crystal, space group, functional, result
C28H34CuN4O6, P-1, HSE06, "computed smallest direct band-gap energy Eg,dir 3.92 eV"
InGa2AlO6, C2/c, HSE06, "computed smallest direct band-gap energy Eg,dir 3.89 eV; computed Eg^SOC 3.84 eV"